r²SCAN run on V_O+2H near the interface of a-SiO₂ on a-InGaZnO₄ (model 2), a-SiO₂ side of interface 2, d = 5.7 Å (remark: one site in one model; the passivant doesn't stay bonded at the defect; includes a wider rearrangement of the stack; an unsure charge correction; not checked against measurements) finished: E_reaction (passivation, H₂ reservoir) at EF = E_midgap of amorphous InGaZnO₄, negative for exothermic = -2.35 eV